First-principles data

According to DFT (PBEsol), AsHfSbZr [P$\bar{3}$m1, #164] has a D(E) averaged from about 0.4 eV below to about 0.4 eV above E$_{F}$ of 0.282 states/eV per atom, a highest zone-center phonon frequency of the computed cell of 267.9 cm⁻¹ and an energy relative to the P$\bar{6}$m2 ordering of 1.261 meV atom⁻¹. According to DFT (r2SCAN), GeLuRu$_{2}$Si [I4mm, #107] has a theoretical band gap of 0.00 eV. According to hybrid DFT (HSE06), Mn$_{2}$NbW [P4/mmm, #123] (P4/mmm site ordering, fraction of unlike pairs = 67%) has a theoretical band gap of 0.00 eV. According to DFT (r2SCAN), Au$_{2}$Co$_{2}$GaSb [P$\bar{6}$m2, #187] has a D(E) averaged from about 0.2 eV below to about 0.2 eV above E$_{F}$ of 0.743 states/eV per atom. According to DFT (PBEsol), Pt$_{6}$Ti$_{5}$W [Cmmm, #65] has a lowest optical-branch frequency at the BZ center (negative for an imaginary mode) of 73.32 cm⁻¹. At the PBEsol+SOC level, PtRe$_{3}$ [Pm$\bar{3}$m, #221] (fixed Mn$_{3}$Pt cell) shows a D(E) averaged from about 0.2 eV below to about 0.2 eV above E$_{F}$ of 0.722 states/eV per atom. According to hybrid DFT (HSE06), O$_{6}$PbSc$_{2}$Zr [R32, #155] has a theoretical minimum direct band gap of 3.518 eV. According to hybrid DFT (HSE06), C$_{2}$IKN$_{2}$ [C2/m, #12] (under uniaxial strain of +2% in the [010] direction) has a theoretical minimum direct band gap of 6.125 eV.